{"formula": "amorphous mixed oxide of indium, gallium and zinc in the atomic proportions 1:2:1", "case": "O atom (bonded to 1 In and 3 Zn; 3.22 Å from the defect) at an O vacancy holding one H (charge -1; as H on metal; the missing O was bonded to 2 In, 1 Ga and 1 Zn; nearest metals Zn at 1.9 Å, In at 2.3 Å, In at 2.3 Å, Ga at 2.5 Å and In at 3.4 Å)", "xc": "DFT-r2SCAN", "remark": "not checked against measurements; a learned potential made the glass; it may ionize in a larger cell; metals trap two of the electrons, and in HSE06 such forms are almost never as stable as charge +1; without the cell's charged background, about 0.2 eV higher per unit of positive charge; with the core hole its sign may differ", "initial-state O 1s binding-energy shift (relative to its element's mean in the defect-free film) [eV]": 0.39, "initial-state O 1s binding-energy shift (relative to the same atom without the defect) [eV]": 0.02}
{"formula": "amorphous mixed oxide of indium, gallium and zinc in the atomic proportions 5:1:6", "case": "O atom (bonded to 2 In and 2 Ga; to 1 In and 2 Ga without the defect; 2.52 Å from the defect) at an O vacancy with one H 2.7 Å away (charge -1; as H on metal; the missing O was bonded to 2 In and 2 Zn; the metals nearest to the vacant site are In at 1.7 Å, Zn at 1.9 Å, In at 2.0 Å, Zn at 2.7 Å and Ga at 3.6 Å)", "xc": "DFT-r2SCAN", "remark": "not checked against measurements; a learned potential made the glass; it may ionize in a larger cell; metals trap two of the electrons, and in HSE06 such forms are almost never as stable as charge +1; without the cell's charged background, about 0.2 eV higher per unit of positive charge; with the core hole its sign may differ", "initial-state O 1s binding-energy shift (relative to its element's mean in the defect-free film) [eV]": 0.51, "initial-state O 1s binding-energy shift (relative to the same atom without the defect) [eV]": -0.37}
{"formula": "amorphous mixed oxide of indium, gallium and zinc in the atomic proportions 1:3:6", "case": "O atom (bonded to 1 Ga and 3 Zn; 3.86 Å from the defect) at interstitial H (charge -1; as H on metal; nearest metals Zn at 1.6 Å, Zn at 1.8 Å, Ga at 2.5 Å, Zn at 3.1 Å and Zn at 3.3 Å)", "xc": "DFT-r2SCAN", "remark": "not checked against measurements; a learned potential made the glass; usually not the lowest form at this charge; without the cell's charged background, about 0.2 eV higher per unit of positive charge; with the core hole its sign may differ", "initial-state O 1s binding-energy shift (relative to its element's mean in the defect-free film) [eV]": 0.05, "initial-state O 1s binding-energy shift (relative to the same atom without the defect) [eV]": 0.02}
{"formula": "amorphous Ga-Zn oxide (Ga:Zn = 1:5)", "case": "O atom (bonded to 1 Ga and 3 Zn; 2.89 Å from the defect) at an O vacancy holding one H (charge +1; as H on metal; the missing O was bonded to 5 Zn; nearest metals Zn at 2.1 Å, Zn at 2.1 Å, Zn at 2.4 Å, Zn at 2.4 Å and Zn at 2.8 Å)", "xc": "DFT-r2SCAN", "remark": "not checked against measurements; a learned potential made the glass; without the cell's charged background, about 0.2 eV higher per unit of positive charge; with the core hole its sign may differ", "initial-state O 1s binding-energy shift (relative to its element's mean in the defect-free film) [eV]": 0.81, "initial-state O 1s binding-energy shift (relative to the same atom without the defect) [eV]": 0.39}
{"formula": "amorphous In-Ga mixed oxide with a molar In-to-Ga ratio of 1:1", "case": "O atom (bonded to 3 Ga; 3.87 Å from the defect) at interstitial H (charge -1; as H on metal; nearest metals In at 1.8 Å, In at 2.1 Å, Ga at 2.7 Å, In at 3.2 Å and Ga at 3.4 Å)", "xc": "DFT-r2SCAN", "remark": "not checked against measurements; a learned potential made the glass; usually not the lowest form at this charge; includes a lasting rearrangement of the glass; without the cell's charged background, about 0.2 eV higher per unit of positive charge; with the core hole its sign may differ", "initial-state O 1s binding-energy shift (relative to its element's mean in the defect-free film) [eV]": -0.47, "initial-state O 1s binding-energy shift (relative to the same atom without the defect) [eV]": 0.02}
{"formula": "amorphous Ga-Zn mixed oxide with a molar Ga-to-Zn ratio of 2:1", "case": "O atom (bonded to 2 Ga and 1 Zn; 2.79 Å from the defect) at interstitial H (charge -1; as a hydroxyl; nearest metals Ga at 2.5 Å, Zn at 2.5 Å, Zn at 2.5 Å, Ga at 3.0 Å and Ga at 3.0 Å)", "xc": "DFT-r2SCAN", "remark": "not checked against measurements; a learned potential made the glass; metals trap two of the electrons; includes a lasting rearrangement of the glass; without the cell's charged background, about 0.2 eV higher per unit of positive charge; with the core hole its sign may differ", "initial-state O 1s binding-energy shift (relative to its element's mean in the defect-free film) [eV]": 0.20, "initial-state O 1s binding-energy shift (relative to the same atom without the defect) [eV]": 0.17}
{"formula": "amorphous In-Ga-Zn oxide (In:Ga:Zn = 2:1:3)", "case": "O atom (bonded to 2 In and 2 Zn; 3.72 Å from the defect) at interstitial H (charge -1; as H on metal; nearest metals In at 1.8 Å, Ga at 1.9 Å, Zn at 2.5 Å, Zn at 3.2 Å and In at 3.3 Å)", "xc": "DFT-r2SCAN", "remark": "not checked against measurements; a learned potential made the glass; usually not the lowest form at this charge; includes a lasting rearrangement of the glass; without the cell's charged background, about 0.2 eV higher per unit of positive charge; with the core hole its sign may differ", "initial-state O 1s binding-energy shift (relative to its element's mean in the defect-free film) [eV]": -0.20, "initial-state O 1s binding-energy shift (relative to the same atom without the defect) [eV]": -0.02}
{"formula": "amorphous In-Ga oxide (In:Ga = 2:1)", "case": "O atom (bonded to 4 In; 3.32 Å from the defect) at an O vacancy (charge 0; the missing O was bonded to 1 In and 2 Ga; nearest metals Ga at 1.7 Å, Ga at 2.0 Å, In at 2.4 Å, In at 2.9 Å and Ga at 3.7 Å)", "xc": "DFT-r2SCAN", "remark": "not checked against measurements; a learned potential made the glass; it may ionize in a larger cell; with the core hole its sign may differ", "initial-state O 1s binding-energy shift (relative to its element's mean in the defect-free film) [eV]": 0.43, "initial-state O 1s binding-energy shift (relative to the same atom without the defect) [eV]": 0.05}